Relaxed structures from a DFT study of interstitial Ni at the 90° Shockley partial in Ge (Fd-3m)

They can include metastable forms and reference structures, such as a clean host or a free molecule. Learned potentials proposed many of the starting structures, and made any amorphous part.

The defect in the dipole's cell (Ge576Ni, charge -1), relaxed in r2SCAN:
577
Lattice="19.6782 -19.7375 0.0104 21.9969 19.7375 -0.0297 0 0 16.0607" pbc="T T T"
Ge 20.511 -16.858 0.017
Ge 22.791 -16.02 0.014
Ge 15.741 -13.572 0.017
Ge 22.699 -13.562 0.012
Ge 18.057 -12.74 0.017
Ge 24.977 -12.694 0.009
Ge 11.01 -10.305 0.013
Ge 18.023 -10.273 0.013
Ge 24.949 -10.252 0.006
Ge 20.345 -9.453 0.012
Ge 20.373 -6.99 0.012
Ge 27.269 -6.995 0
Ge 15.73 -6.161 0.004
Ge 22.697 -6.166 0.009
Ge 29.576 -6.193 0.024
Ge 8.614 -6.145 0.004
Ge 36.336 -3.812 -0.007
Ge 15.831 -3.691 0.003
Ge 22.799 -3.705 0.01
Ge 29.612 -3.749 0.039
Ge 3.831 -2.879 0.016
Ge 18.203 -2.88 0.004
Ge 25.129 -2.88 0.004
Ge 18.519 -0.428 0.007
Ge 1.135 0.413 0.033
Ge 20.852 0.416 -0.011
Ge 35.544 2.808 0.009
Ge 7.675 2.917 -0.008
Ge 21.145 2.868 -0.003
Ge 14.356 3.019 0.012
Ge 30.629 3.547 -0.013
Ge 23.489 3.7 -0.003
Ge 37.84 3.699 0.004
Ge 16.658 3.765 -0.001
Ge 30.659 6.059 -0.003
Ge 16.72 6.201 0.002
Ge 23.608 6.162 -0.008
Ge 33.002 6.925 -0.013
Ge 19.026 7.004 -0.006
Ge 25.951 6.973 -0.005
Ge 25.984 9.443 -0.009
Ge 12.16 9.459 -0.014
Ge 19.049 9.452 -0.002
Ge 14.458 10.261 0.019
Ge 21.352 10.28 -0.011
Ge 28.316 10.262 0.004
Ge 21.317 12.737 -0.012
Ge 28.291 12.74 -0.011
Ge 16.727 13.496 -0.011
Ge 23.622 13.562 -0.016
Ge 23.526 16.023 -0.015
Ge 18.903 16.83 -0.009
Ge 3.5 -0.415 0.079
Ge 7.952 0.45 0.067
Ge 14.432 12.694 0.055
Ge 31.927 -3.002 0.183
Ge 13.924 0.641 0.27
Ge 32.524 -0.697 0.816
Ge 11.604 0.649 1.299
Ge 34.835 -0.654 1.786
Ge 11.041 3.001 1.836
Ge 12.198 -6.085 1.943
Ge 12.235 -3.58 1.87
Ge 24.326 0.406 1.944
Ge 8.718 7.067 1.937
Ge 17.062 -16.859 2.028
Ge 19.352 -16.017 2.028
Ge 19.24 -13.56 2.021
Ge 26.127 -13.528 2
Ge 14.509 -12.799 2.021
Ge 21.541 -12.733 2.018
Ge 14.505 -10.302 2.011
Ge 21.505 -10.277 2.015
Ge 28.378 -10.25 1.984
Ge 16.842 -9.465 2.022
Ge 30.691 -9.496 2.004
Ge 9.841 -9.441 2.021
Ge 23.807 -9.441 2.016
Ge 30.686 -7.079 2.015
Ge 16.875 -6.985 2.023
Ge 23.833 -6.99 2.015
Ge 9.845 -6.932 2.007
Ge 19.219 -6.171 2.021
Ge 26.142 -6.172 2.009
Ge 5.035 -3.688 2.029
Ge 19.323 -3.704 2.023
Ge 26.232 -3.719 2.011
Ge 35.238 -3.047 2.027
Ge 21.671 -2.877 2.014
Ge 7.356 -2.828 2.039
Ge 14.676 -2.816 1.989
Ge 28.806 -0.458 1.974
Ge 21.958 -0.422 1.993
Ge 17.489 0.424 2.037
Ge 39.388 0.415 1.999
Ge 4.271 2.884 2.013
Ge 17.715 2.881 2.012
Ge 24.654 2.858 1.986
Ge 34.179 3.519 1.997
Ge 27.052 3.643 1.977
Ge 20.035 3.705 2.007
Ge 6.514 3.768 1.978
Ge 13.27 3.898 1.993
Ge 34.167 6.043 1.991
Ge 27.13 6.124 1.989
Ge 20.146 6.161 2.002
Ge 13.299 6.303 2.008
Ge 29.496 6.907 2.022
Ge 15.608 7.037 2.01
Ge 22.465 6.994 1.999
Ge 29.512 9.416 2.001
Ge 15.611 9.464 2.022
Ge 22.5 9.456 1.999
Ge 17.906 10.275 2.008
Ge 24.822 10.278 1.996
Ge 17.871 12.716 2.01
Ge 24.797 12.745 1.995
Ge 20.156 13.552 2
Ge 27.117 13.581 1.997
Ge 20.059 16.002 1.996
Ge 22.337 16.844 1.993
Ge 22.032 19.306 2.007
Ge 32.978 -6.299 2.115
Ge 28.544 -2.918 2.052
Ge 15.177 -0.386 2.081
Ge 4.675 0.434 2.085
Ge 31.713 2.752 2.087
Ge 32.968 -3.882 2.18
Ge 7.089 -0.356 2.192
Ge 31.092 0.352 2.452
Ge 11.744 -0.359 3.602
Ge 11.13 -2.766 3.906
Ge 35.805 0.35 3.856
Ge 27.662 0.376 3.948
Ge 9.888 3.854 3.859
Ge 9.874 6.277 3.92
Ge 20.525 -16.853 4.033
Ge 22.801 -16.011 4.032
Ge 15.734 -13.587 4.022
Ge 22.696 -13.561 4.025
Ge 18.053 -12.752 4.026
Ge 24.982 -12.729 4.018
Ge 11.009 -10.308 4.023
Ge 18.024 -10.285 4.024
Ge 24.941 -10.285 4.018
Ge 20.345 -9.462 4.023
Ge 27.233 -9.466 4
Ge 13.337 -9.433 4.01
Ge 20.376 -7 4.022
Ge 27.235 -7.04 4.013
Ge 13.352 -6.928 3.984
Ge 29.545 -6.309 4.018
Ge 22.695 -6.168 4.021
Ge 8.682 -6.06 4.025
Ge 15.713 -6.132 4.028
Ge 29.572 -3.904 4.034
Ge 15.787 -3.65 4.034
Ge 22.797 -3.712 4.016
Ge 8.672 -3.538 4.017
Ge 3.803 -2.887 4.028
Ge 18.18 -2.865 4.032
Ge 25.118 -2.887 4.013
Ge 3.484 -0.424 4.036
Ge 25.346 -0.431 3.986
Ge 38.205 -0.442 3.952
Ge 1.16 0.423 4.016
Ge 20.864 0.414 4.034
Ge 28.165 2.807 4.022
Ge 35.501 2.819 3.979
Ge 14.291 2.91 3.976
Ge 21.16 2.868 4.008
Ge 7.624 3.014 4.013
Ge 16.601 3.715 4.012
Ge 23.509 3.697 3.994
Ge 37.822 3.682 3.992
Ge 16.697 6.168 4.016
Ge 23.621 6.164 3.999
Ge 33.002 6.92 4.006
Ge 19.008 6.983 4.008
Ge 25.967 6.976 3.994
Ge 12.161 7.071 4.014
Ge 19.038 9.433 4.01
Ge 12.154 9.489 4.023
Ge 26.003 9.456 3.996
Ge 14.47 10.235 4.045
Ge 21.34 10.27 4.008
Ge 28.341 10.29 4
Ge 21.309 12.726 4.008
Ge 28.339 12.786 3.995
Ge 16.727 13.509 4.032
Ge 23.611 13.552 4.002
Ge 23.508 16.009 3.999
Ge 18.91 16.841 4.006
Ge 36.349 -3.79 4.058
Ge 18.494 -0.412 4.085
Ge 14.035 0.448 4.059
Ge 30.61 3.572 4.125
Ge 30.648 6.076 4.068
Ge 14.457 12.653 4.086
Ge 31.803 -3.008 4.19
Ge 8.053 0.626 4.297
Ge 31.228 -0.658 4.74
Ge 10.363 0.639 5.337
Ge 28.908 -0.648 5.767
Ge 10.923 2.981 5.867
Ge 17.035 -16.865 6.033
Ge 19.335 -16.029 6.037
Ge 19.231 -13.569 6.037
Ge 26.126 -13.512 6.04
Ge 14.559 -12.744 6.03
Ge 21.534 -12.743 6.035
Ge 14.53 -10.266 6.015
Ge 21.495 -10.287 6.033
Ge 28.386 -10.259 6.003
Ge 23.798 -9.459 6.025
Ge 30.686 -9.462 6.039
Ge 9.839 -9.445 6.031
Ge 16.862 -9.448 6.029
Ge 16.89 -6.979 6.024
Ge 23.815 -7.012 6.029
Ge 30.681 -7.043 6.049
Ge 9.845 -6.94 6.028
Ge 19.231 -6.169 6.028
Ge 26.121 -6.207 6.022
Ge 12.193 -6.091 6.007
Ge 26.177 -3.772 6.025
Ge 5.02 -3.712 6.022
Ge 19.339 -3.707 6.026
Ge 12.22 -3.589 5.98
Ge 28.48 -3.027 6.013
Ge 21.684 -2.877 6.026
Ge 35.177 -2.929 6.035
Ge 7.321 -2.825 6.015
Ge 34.918 -0.46 5.962
Ge 21.977 -0.425 6.032
Ge 24.309 0.42 6.011
Ge 39.371 0.409 5.955
Ge 4.277 2.897 6.029
Ge 17.697 2.873 6.021
Ge 24.628 2.872 6.012
Ge 13.232 3.743 5.995
Ge 20.026 3.696 6.009
Ge 27.003 3.681 6.005
Ge 34.325 3.663 6.02
Ge 6.525 3.791 6.042
Ge 34.236 6.139 6.01
Ge 13.268 6.189 6.005
Ge 20.141 6.157 6.014
Ge 27.112 6.152 6.013
Ge 8.734 7.047 5.956
Ge 15.575 6.989 6.029
Ge 22.465 6.984 6.008
Ge 29.464 6.967 6.038
Ge 22.499 9.446 6.01
Ge 29.498 9.453 6.017
Ge 17.898 10.242 6.022
Ge 24.821 10.266 6.005
Ge 17.875 12.683 6.024
Ge 24.792 12.732 6.004
Ge 20.152 13.553 6.016
Ge 27.11 13.56 6.002
Ge 20.064 16.011 6.016
Ge 22.345 16.849 6.01
Ge 22.053 19.317 5.989
Ge 32.982 -6.271 6.092
Ge 32.958 -3.851 6.147
Ge 14.63 -2.816 6.067
Ge 6.809 -0.387 6.127
Ge 4.507 0.43 6.069
Ge 17.315 0.429 6.093
Ge 32 2.796 6.111
Ge 15.596 9.428 6.051
Ge 14.891 -0.348 6.198
Ge 32.639 0.39 6.409
Ge 10.23 -0.39 7.614
Ge 10.852 -2.802 7.913
Ge 27.922 0.331 7.861
Ge 36.05 0.384 7.939
Ge 9.892 3.842 7.908
Ge 20.513 -16.857 8.049
Ge 22.793 -16.019 8.045
Ge 15.746 -13.564 8.043
Ge 22.699 -13.561 8.042
Ge 18.061 -12.736 8.046
Ge 24.977 -12.694 8.039
Ge 11.011 -10.297 8.041
Ge 18.026 -10.269 8.042
Ge 24.95 -10.252 8.037
Ge 13.348 -9.454 8.024
Ge 20.347 -9.451 8.041
Ge 27.251 -9.433 8.011
Ge 13.377 -6.966 8
Ge 20.374 -6.989 8.041
Ge 27.269 -6.993 8.029
Ge 15.731 -6.159 8.034
Ge 22.698 -6.166 8.038
Ge 8.615 -6.145 8.034
Ge 36.325 -3.797 8.021
Ge 8.53 -3.668 8.024
Ge 15.831 -3.689 8.034
Ge 22.799 -3.705 8.038
Ge 3.833 -2.88 8.048
Ge 18.203 -2.88 8.034
Ge 25.129 -2.882 8.029
Ge 18.518 -0.428 8.037
Ge 25.5 -0.437 7.958
Ge 38.352 -0.436 7.993
Ge 20.85 0.416 8.018
Ge 28.186 2.801 7.979
Ge 35.549 2.826 8.024
Ge 7.676 2.917 8.024
Ge 21.135 2.868 8.019
Ge 14.356 3.019 8.043
Ge 30.597 3.586 8.024
Ge 23.475 3.702 8.01
Ge 37.848 3.707 8.023
Ge 16.658 3.764 8.03
Ge 30.649 6.089 8.025
Ge 16.721 6.199 8.035
Ge 23.605 6.163 8.02
Ge 9.867 6.264 7.965
Ge 33.002 6.936 8.013
Ge 12.165 7.04 8.008
Ge 19.027 7.003 8.025
Ge 25.947 6.977 8.018
Ge 19.05 9.449 8.031
Ge 25.982 9.445 8.018
Ge 12.16 9.461 8.02
Ge 21.352 10.28 8.02
Ge 28.315 10.263 8.028
Ge 21.318 12.737 8.021
Ge 28.292 12.74 8.018
Ge 16.723 13.506 8.019
Ge 23.623 13.562 8.016
Ge 23.527 16.023 8.017
Ge 18.898 16.834 8.019
Ge 29.578 -6.193 8.051
Ge 29.61 -3.748 8.058
Ge 3.501 -0.415 8.114
Ge 1.137 0.414 8.069
Ge 7.953 0.45 8.099
Ge 14.458 10.261 8.058
Ge 14.432 12.696 8.098
Ge 31.923 -2.986 8.184
Ge 13.924 0.641 8.302
Ge 32.53 -0.646 8.673
Ge 11.605 0.649 9.331
Ge 34.809 -0.626 9.774
Ge 12.235 -3.579 9.901
Ge 11.043 3.001 9.868
Ge 26.128 -13.525 10.031
Ge 14.523 -12.78 10.05
Ge 21.54 -12.734 10.048
Ge 14.512 -10.289 10.04
Ge 21.504 -10.277 10.045
Ge 28.379 -10.245 10.015
Ge 30.692 -9.487 10.036
Ge 23.806 -9.443 10.046
Ge 30.683 -7.067 10.048
Ge 23.83 -6.993 10.046
Ge 9.846 -6.93 10.038
Ge 26.139 -6.176 10.038
Ge 12.198 -6.084 9.974
Ge 26.222 -3.727 10.039
Ge 35.221 -3.019 10.049
Ge 21.672 -2.877 10.044
Ge 14.676 -2.816 10.02
Ge 28.774 -0.484 9.995
Ge 21.959 -0.423 10.021
Ge 24.328 0.402 9.97
Ge 39.369 0.416 10.029
Ge 4.271 2.886 10.045
Ge 17.716 2.88 10.042
Ge 24.615 2.857 10.002
Ge 34.21 3.564 10.009
Ge 20.036 3.703 10.036
Ge 26.989 3.651 9.981
Ge 6.514 3.77 10.01
Ge 13.271 3.898 10.025
Ge 27.118 6.13 10.015
Ge 34.187 6.072 10.01
Ge 20.146 6.16 10.033
Ge 13.299 6.303 10.039
Ge 29.484 6.926 10.046
Ge 15.609 7.037 10.043
Ge 22.465 6.993 10.029
Ge 8.719 7.071 9.968
Ge 29.507 9.431 10.032
Ge 22.501 9.455 10.03
Ge 17.906 10.278 10.037
Ge 24.822 10.279 10.026
Ge 17.868 12.72 10.038
Ge 24.798 12.745 10.026
Ge 20.154 13.555 10.03
Ge 27.118 13.579 10.028
Ge 20.054 16.006 10.025
Ge 22.333 16.845 10.023
Ge 22.019 19.307 10.037
Ge 17.055 -16.857 10.056
Ge 19.347 -16.017 10.057
Ge 19.239 -13.56 10.051
Ge 16.848 -9.458 10.052
Ge 9.842 -9.44 10.052
Ge 16.878 -6.98 10.054
Ge 32.967 -6.261 10.144
Ge 19.221 -6.169 10.051
Ge 5.036 -3.69 10.06
Ge 19.325 -3.703 10.053
Ge 28.534 -2.936 10.076
Ge 7.357 -2.829 10.07
Ge 15.178 -0.386 10.112
Ge 4.676 0.434 10.118
Ge 17.49 0.423 10.068
Ge 31.764 2.828 10.052
Ge 15.611 9.464 10.057
Ge 32.945 -3.831 10.211
Ge 7.089 -0.356 10.224
Ge 31.066 0.345 10.292
Ge 11.746 -0.359 11.633
Ge 11.13 -2.766 11.938
Ge 35.747 0.353 11.889
Ge 9.889 3.855 11.89
Ge 24.982 -12.725 12.049
Ge 24.944 -10.281 12.049
Ge 27.237 -9.457 12.031
Ge 13.341 -9.429 12.042
Ge 27.241 -7.028 12.045
Ge 13.353 -6.925 12.015
Ge 22.798 -3.711 12.047
Ge 8.672 -3.538 12.048
Ge 25.119 -2.887 12.045
Ge 25.352 -0.43 12.014
Ge 38.168 -0.44 11.978
Ge 1.153 0.423 12.044
Ge 27.67 0.379 11.984
Ge 28.075 2.827 12.02
Ge 35.488 2.825 12.009
Ge 14.295 2.909 12.007
Ge 21.156 2.867 12.04
Ge 7.625 3.015 12.044
Ge 16.605 3.713 12.045
Ge 23.501 3.696 12.027
Ge 30.454 3.683 12.033
Ge 37.813 3.68 12.02
Ge 16.7 6.166 12.047
Ge 23.618 6.163 12.03
Ge 9.874 6.278 11.951
Ge 33.029 6.926 12.038
Ge 19.01 6.983 12.039
Ge 25.962 6.979 12.025
Ge 12.161 7.074 12.044
Ge 19.039 9.433 12.038
Ge 26.002 9.458 12.027
Ge 21.341 10.27 12.038
Ge 28.34 10.291 12.037
Ge 21.308 12.727 12.037
Ge 28.34 12.787 12.028
Ge 23.611 13.553 12.032
Ge 23.506 16.01 12.029
Ge 18.902 16.847 12.033
Ge 20.52 -16.852 12.063
Ge 22.798 -16.01 12.063
Ge 15.732 -13.587 12.053
Ge 22.696 -13.559 12.056
Ge 18.052 -12.753 12.057
Ge 11.013 -10.302 12.056
Ge 18.024 -10.285 12.055
Ge 20.345 -9.462 12.054
Ge 20.375 -7 12.053
Ge 29.551 -6.285 12.053
Ge 22.695 -6.168 12.052
Ge 8.683 -6.06 12.057
Ge 15.714 -6.131 12.059
Ge 29.577 -3.874 12.072
Ge 36.339 -3.78 12.078
Ge 15.788 -3.649 12.065
Ge 3.802 -2.887 12.058
Ge 18.181 -2.865 12.063
Ge 3.479 -0.423 12.065
Ge 18.497 -0.413 12.116
Ge 14.036 0.448 12.089
Ge 20.867 0.413 12.065
Ni 31.429 1.646 12.127
Ge 30.657 6.144 12.103
Ge 12.154 9.493 12.054
Ge 14.465 10.251 12.072
Ge 14.446 12.674 12.112
Ge 16.721 13.518 12.056
Ge 31.788 -2.918 12.225
Ge 8.055 0.627 12.327
Ge 31.216 -0.58 12.933
Ge 10.365 0.639 13.367
Ge 28.883 -0.636 13.837
Ge 10.925 2.981 13.896
Ge 14.529 -10.271 14.047
Ge 28.387 -10.256 14.033
Ge 12.193 -6.092 14.039
Ge 12.22 -3.59 14.011
Ge 7.32 -2.825 14.045
Ge 34.92 -0.487 14.021
Ge 24.314 0.417 14.044
Ge 39.35 0.406 13.982
Ge 24.617 2.871 14.048
Ge 13.234 3.744 14.024
Ge 20.031 3.696 14.046
Ge 26.983 3.684 14.044
Ge 34.236 6.122 14.049
Ge 13.269 6.189 14.034
Ge 20.142 6.157 14.045
Ge 27.106 6.153 14.043
Ge 8.734 7.049 13.986
Ge 22.466 6.982 14.041
Ge 22.5 9.445 14.041
Ge 17.898 10.245 14.048
Ge 24.822 10.264 14.038
Ge 17.872 12.686 14.047
Ge 24.792 12.731 14.035
Ge 20.15 13.554 14.043
Ge 27.11 13.56 14.035
Ge 20.06 16.012 14.043
Ge 22.341 16.85 14.038
Ge 22.04 19.317 14.015
Ge 17.023 -16.867 14.066
Ge 19.326 -16.032 14.069
Ge 19.228 -13.571 14.068
Ge 26.126 -13.51 14.07
Ge 14.556 -12.751 14.062
Ge 21.532 -12.745 14.066
Ge 21.494 -10.288 14.064
Ge 16.861 -9.451 14.06
Ge 23.796 -9.46 14.056
Ge 30.686 -9.457 14.069
Ge 9.84 -9.447 14.066
Ge 16.889 -6.981 14.055
Ge 23.814 -7.013 14.06
Ge 30.681 -7.036 14.081
Ge 9.846 -6.941 14.06
Ge 19.231 -6.17 14.059
Ge 26.119 -6.207 14.054
Ge 32.974 -6.244 14.12
Ge 26.174 -3.772 14.06
Ge 5.019 -3.711 14.052
Ge 19.339 -3.708 14.057
Ge 28.474 -3.021 14.057
Ge 21.685 -2.877 14.058
Ge 35.185 -2.943 14.073
Ge 14.631 -2.816 14.098
Ge 21.981 -0.426 14.064
Ge 4.506 0.43 14.096
Ge 17.317 0.428 14.124
Ge 4.276 2.897 14.058
Ge 17.701 2.872 14.055
Ge 34.328 3.641 14.063
Ge 6.524 3.792 14.071
Ge 15.575 6.992 14.055
Ge 29.459 6.967 14.09
Ge 15.595 9.431 14.074
Ge 29.498 9.454 14.056
Ge 32.945 -3.817 14.172
Ge 6.808 -0.387 14.155
Ge 14.892 -0.348 14.229
Ge 32.053 2.678 14.177
Ge 32.686 0.325 14.644
Ge 10.229 -0.39 15.643
Ge 10.852 -2.802 15.943
Ge 27.913 0.345 15.915
Ge 9.891 3.842 15.937
Ge 27.25 -9.434 16.042
Ge 13.376 -6.97 16.03
Ge 25.499 -0.435 16
Ge 38.357 -0.44 16.034
Ge 36.053 0.365 15.992
Ge 28.202 2.808 16.001
Ge 9.867 6.264 15.994
Ge 12.165 7.039 16.036
Ge 13.346 -9.459 16.056
Ge 8.529 -3.668 16.054
